DFT results

Calculations on Hf$_{2}$ZrSiO$_{8}$ (I$\bar{4}$) with PBEsol yield a static relative permittivity of 21.2.
With r2SCAN+SOC, we obtain for LaTaGe (lanthanum tantalum germanide) (P4/nmm) (in the LaZrGe lattice) a computed electronic band gap of 0.00 eV.
With LDA, we obtain for VPdAl2 (P4/mmm, #123) a density of states within about 0.2 eV of the Fermi energy of 0.686 states/eV per atom and a Fermi velocity averaged over the Fermi surface of 3.235 10⁵ m/s.
Calculations on Ga$_{3}$B$_{2}$As$_{4}$Sb (Cm) with PBEsol yield a mean atomic volume of 19.6 Å³/atom.
With PBEsol+DMFT, we obtain for CaNbB$_{4}$ (calcium niobium boride) (P6/mmm) a highest long-lived on-site d-electron moment in the paramagnetic (PM) phase of 0.044 Bohr magnetons, a highest instantaneous on-site magnetic moment of the d electrons of 1.670 Bohr magnetons and a quasiparticle mass renormalization of 1.029.
With SevenNet-l3i5 (machine-learned potential), we obtain for intermetallic PtCd$_{5}$ (Cmmm) (in the PtAu$_{5}$ lattice) a wavenumber of the lowest-lying optical phonon at the Brillouin zone centre (negative if imaginary) of 83.82 cm⁻¹.
Calculations on Mg$_{4}$InGaAs$_{2}$N$_{8}$ (Pm) with MACE-MPA-0 (machine-learned potential) yield a bulk modulus B of 129 GPa.
Calculations on Li2Ba2ZrS5 (C2/m) (+1% biaxial strain in the (001) plane) with WC yield a strain energy per atom of 1.405 meV per atom and a mean biaxial stress (tension positive) of 0.985 GPa.
With HSE06, we obtain for lithium hexahydridoplatinate(IV) (Li$_{2}$PtH$_{6}$) (Fm$\bar{3}$m) (+3.6% (001) biaxial strain, out-of-plane dimension fixed) a computed electronic band gap of 4.00 eV.
Calculations on intermetallic Au$_{2}$AgZn (P4/mmm) (under 9 GPa pressure) with PBEsol (remark: without LO-TO splitting) yield an ω$_{max}$(Γ) of 203 cm⁻¹.
With PET-OMAD-S (machine-learned potential), we obtain for NbWMo2 (P4/mmm) an elastic stiffness coefficient c$_{44}$ of 74.96 GPa, a polycrystalline Poisson's ratio ν (Hill average) of 0.335, a polycrystalline longitudinal sound velocity of 5.449 km/s, a transverse elastic wave velocity in the polycrystal of 2.713 km/s and a Debye temperature from elastic wave velocities of 360.6 K.
With PET-OMat-S (machine-learned potential), we obtain for ZnLaRu$_{2}$Ge$_{2}$ (zinc lanthanum ruthenium germanide) (P4mm) a wavenumber of the lowest-lying optical phonon at the Brillouin zone centre (negative if imaginary) of 84.12 cm⁻¹.